Computed values

PBEsol predicts that rhombohedral InAlAsSb (space group R3m, #160) has a density of states within about 0.4 eV of the Fermi level of 0.062 states/eV per atom.

PBE predicts that Fe substituting for Pt (4-fold site) in Pt2Pd4GeSi2 (space group Amm2) (1 in 8) has a density of states within about 0.4 eV of the Fermi level of 0.290 states/eV per atom, a spin polarisation near the Fermi level of -20.81 %, a net spin moment of the cell of 2.046 μB and a largest spin moment on one atom of 1.911 μB.

r2SCAN predicts that a neutral vacant C site (next to 6 Hf) in trigonal Hf₂TiC₃ (space group P3̄m1, #164) (24-atom cell) has a density of states within about 0.4 eV of the Fermi level of 0.196 states/eV per atom.

PBE+D3(BJ) predicts that a neutral Sn antisite on the As site in NaCl-type SnAs (32-atom cell) has a density of states within about 0.4 eV of the Fermi level of 0.378 states/eV per atom.

WC gives Pb on the Zr site in trigonal HfZr₂N₃ (space group P3̄m1, #164) (1 in 8) a density of states within about 0.4 eV of the Fermi level of 0.284 states/eV per atom.

GFN1-xTB (tight binding) gives a neutral C vacancy in Ge2Si5C (space group Pmm2) (32-atom cell) a density of states within about 0.4 eV of the Fermi level of 0.239 states/eV per atom.

LDA predicts that Ta3Al5 (space group P4/mmm) has a density of states within about 0.4 eV of the Fermi level of 0.458 states/eV per atom.

PBEsol gives As on the Si site in orthorhombic TiNbSi₂ (space group Immm, #71) (under +0.5% of biaxial strain in the (001) plane (on the ordered crystal's own axes), 10% As) a density of states within about 0.4 eV of the Fermi level of 0.507 states/eV per atom.

optB88-vdW predicts that a neutral vacant vanadium site in hexagonal MnVC₂ (space group P6̄m2, #187) (36-atom cell) has a density of states within about 0.4 eV of the Fermi level of 0.421 states/eV per atom.

PBE predicts that a neutral vacant N site (site 3 of 6) in monoclinic ordered W₀.₃₇₅Mo₀.₆₂₅N (space group Cm, #8) (32-atom cell) has a density of states within about 0.4 eV of the Fermi level of 0.419 states/eV per atom.

revPBE+D3(BJ) predicts that a neutral Zn vacancy in ZnSiPAs (space group R3m) (28-atom cell) has a density of states within about 0.4 eV of the Fermi level of 0.189 states/eV per atom.

PBE+D4 predicts that a neutral P antisite on the N site (site 2 of 3) in trigonal Ga₂Al₂N₃P (space group P3m1, #156) (32-atom cell) has a density of states within about 0.4 eV of the Fermi level of 0.061 states/eV per atom.

PBEsol predicts that monoclinic Pd₅Pt₃GeSi₇ (space group Pm, #6) has a density of states within about 0.4 eV of the Fermi level of 0.279 states/eV per atom and an energy of mixing from Pt8GeSi7 and Pd8GeSi7 in the Pm structure of -8.600 meV/atom.

SCAN gives tetragonal Ca₄InBi (space group P4mm, #99) (remark: doubtful) a density of states within about 0.4 eV of the Fermi level of 0.630 states/eV per atom.

r²SCAN+SOC predicts that Ga on the Si site (5-fold site) in tetragonal ThCoSi₃ (space group I4mm, #107) (1 in 15) has a density of states within about 0.4 eV of the Fermi level of 0.351 states/eV per atom.

GFN1-xTB (tight binding) predicts that Bi on the Sn site in rhombohedral SnCSi₆ (space group R3m, #160) (1 in 4) has a density of states within about 0.4 eV of the Fermi level of 0.295 states/eV per atom.